Task: estimate the r²SCAN+rVV10 result for the band of the bend of OH bonded to Si (mixed with the Si-O stretch of OH bonded to Si; the higher in wavenumber of 2 such; one mode per cell) at the reacting site before the step O-H* + O-SiCl3* → (O)2SiCl2* + HCl (earlier: SiCl4 binds at O-H and loses Cl as HCl) on amorphous SiO2 surface carrying 4.1 × 10¹⁴ OH/cm² (cell area 1.5 nm²) (remark: not checked against measurements; one small patch, and a learned potential made the glass).
Answer: infrared intensity (per cell, field normal to the surface) 5.7 km/mol

Q: What does DFT-PBEsol give for the band of the O-H stretch of weakly hydrogen-bonded OH bonded to Ga and In (one mode per cell) at the reacting site after the step O-H* + O-Si(SiCl3)Cl2* → (O)2Si(SiCl3)Cl* + HCl (earlier: Si2Cl6 binds at O-H and loses Cl as HCl; SiCl3 = trichlorosilyl) on amorphous InGaZnO4 surface carrying 6.9 × 10¹⁴ OH/cm² (cell area 1.2 nm²) (remark: not checked against measurements; one small patch, and a learned potential made the glass; another conformer than in r2SCAN+rVV10; a dipole slope is far from the other methods'; the product may have lower forms; rough, from few k-points)?
A: The infrared intensity (per cell, summed over both in-plane directions) is 150 km/mol.

Task: estimate the rev-vdW-DF2 result for the band of the bend of NH bonded to Al and Hf (mixed with the rock of NH2 bonded to Al; the lower in wavenumber of 2 such; one mode per cell) at the reacting site after the step N-H* + Hf(NMe2)4 → N-Hf(NMe2)3* + HNMe2 on AlN(10-10) passivated with one NH2 group on every outermost Al and one H atom on every outermost N (cell area 0.9 nm²) (remark: not checked against measurements; the product may have lower forms).
Answer: infrared intensity (per cell, field normal to the surface) 2.0 km/mol

Q: What does r²SCAN+rVV10 give for the band of the rock of CH3 bonded to three Mo (the higher in wavenumber of 2 such; one mode per cell) at the reacting site after the step GaMe3 → GaMe2* + Me* on clean Mo(110) (cell area 1.1 nm²) (remark: not checked against measurements; the product may have lower forms)?
A: The infrared intensity (per cell, field normal to the surface) is 0.0 km/mol.

Task: estimate the DFT-PBEsol result for the band of the Rh-O stretch of O bonded to C and Rh (one mode per cell) at the reacting site after the step CoCp(CO)2 → Co(C5H5)(CO)* + CO* on bare Rh(111) (1.0 nm² cell) (remark: not checked against measurements; the product may have lower forms).
Answer: infrared intensity (per cell, field normal to the surface) 0.2 km/mol

Q: What does DFT-PBEsol give for the band of the umbrella of CH3 bonded to O (2 modes per cell) at the reacting site after the step N-H* + Si(nPr)(OMe)3 → N-Si(nPr)(OMe)2* + MeOH on (0001) surface of β-Si3N4 bearing 6.0 NH2 and 6.0 NH per square nanometer (cell area 1.5 nm²) (remark: not checked against measurements; the product may have lower forms)?
A: The infrared intensity (per cell, field normal to the surface) is 5.1 km/mol.

Q: What does rev-vdW-DF2 give for the band of the Al-O stretch of OH bonded to two Al and Hf (mixed with the Al-O stretch of OH bonded to two Al; one mode per cell) at the reacting site after the step O-H* + O-Hf(OH)3* → (O)2Hf(OH)2* + H2O (earlier: HfCl4 binds at O-H and loses Cl as HCl, then H2O replaces the grafted group's Cl with OH, releasing HCl (three times)) on hydroxylated α-Al2O3(0001) with a bridging OH density of 15.3 nm⁻² (cell area 1.4 nm²) (remark: not checked against measurements; the product may have lower forms; less sure, as it couples to atoms that were held)?
A: The infrared intensity (per cell, field normal to the surface) is 0.1 km/mol.

Q: What does DFT-PBEsol give for the band of the Si-H stretch of SiH bonded to two Cl and Ge (one mode per cell) at the reacting site after the step SiH2Cl2(g) → SiHCl2* + H* (at the two atoms of one dimer (bare Ge and bare Ge)) on bare germanium (001) surface with a 2×1 reconstruction (cell area 2.6 nm²) (remark: not checked against measurements; the product may have lower forms; rough, from few k-points)?
A: The infrared intensity (per cell, summed over both in-plane directions) is 160 km/mol.

Task: estimate the rev-vdW-DF2 result for the band of the bend of SiH bonded to B, two Si and Sn (2 modes per cell) at the reacting site after the step BH3(g) → BH2* + H* (at the two atoms of one dimer (bare Si and bare Sn)) on bare silicon (001) surface with a 2×1 reconstruction (cell area 2.4 nm²) (remark: not checked against measurements; the product may have lower forms).
Answer: infrared intensity (per cell, field normal to the surface) 0.7 km/mol

Task: estimate the DFT-PBEsol result for the band of the bend of OH bonded to two Zr (the 4th highest in wavenumber of 4 such; one mode per cell) at the reacting site after the step O-H* + MoO2Cl2 → O-MoO2Cl* + HCl on hydroxylated m-ZrO2(001) with 7.5 bridging OH/nm² (cell area 1.1 nm²) (remark: not checked against measurements; the product may have lower forms; less sure, as it couples to atoms that were held).
Answer: infrared intensity (per cell, field normal to the surface) 10 km/mol

Task: estimate the DFT-PBEsol result for the band of the Hf-O stretch of OH bonded to two Hf (mixed with the bend of OH bonded to two Hf; 2 modes per cell) at the reacting site after the step O-H* + TaCl5 → O-TaCl4* + HCl on hydroxylated (-111) surface of monoclinic HfO2 with 2.3 terminal OH/nm² and 2.3 bridging OH/nm² (cell area 1.3 nm²) (remark: not checked against measurements; the product may have lower forms; less sure, as it couples to atoms that were held; rough, from few k-points).
Answer: infrared intensity (per cell, summed over both in-plane directions) 87 km/mol

Task: estimate the DFT-PBEsol result for the band of the bend of OH bonded to three La (mixed with the antisymmetric La-O stretch of OH bonded to three La; the 5th highest in wavenumber of 6 such; 6 modes per cell) on hydroxylated hexagonal La2O3(0001) surface with 10.0 OH/nm² (cell area 1.2 nm²) (remark: not checked against measurements; one of several forms of this termination; rough, from few k-points).
Answer: infrared intensity (per cell, summed over both in-plane directions) 830 km/mol